First-principles data

tetragonal AlNi5Sc4 (space group P4/mmm, No. 123); r2SCAN; imaginary part of the interband dielectric function at 0.5 eV: 55; imaginary part of the interband dielectric function at 0.75 eV: 24; imaginary part of the interband dielectric function at 1 eV: 14; imaginary part of the interband dielectric function at 1.25 eV: 11; imaginary part of the interband dielectric function at 1.5 eV: 9.1; imaginary part of the interband dielectric function at 2 eV: 8.9
monoclinic Ga2In2Sr3 (space group C2/m, No. 12); r2SCAN; imaginary part of the interband dielectric function at 3 eV: 8.0; imaginary part of the interband dielectric function at 5 eV: 4.7
hexagonal Pt2RhMg3Y3 (space group P-62m, No. 189); r2SCAN; imaginary part of the interband dielectric function at 0.5 eV: 90; imaginary part of the interband dielectric function at 0.75 eV: 55; imaginary part of the interband dielectric function at 1 eV: 43; imaginary part of the interband dielectric function at 1.25 eV: 23; imaginary part of the interband dielectric function at 1.5 eV: 23; imaginary part of the interband dielectric function at 2 eV: 12
cubic ZnZr (space group Pm-3m, No. 221); r2SCAN; imaginary part of the interband dielectric function at 0.5 eV: 57; imaginary part of the interband dielectric function at 0.75 eV: 41; imaginary part of the interband dielectric function at 1 eV: 29; imaginary part of the interband dielectric function at 1.25 eV: 23; imaginary part of the interband dielectric function at 1.5 eV: 20; imaginary part of the interband dielectric function at 2 eV: 30